Computed values

| formula | system | method | remark | C_Q(¹⁷O) [MHz] |
|---|---|---|---|---|
| amorphous InGaZnO4 of low density (5.53 g/cm³) | O atom (bonded to 1 Ga and 2 Zn at 1.77 to 1.94 Å), defect-free, quenched sample 2 | HSE06 on r2SCAN geometries | such values missed their lab check; a learned potential made the glass; the sign means little, as η is near 1 | -3.92 |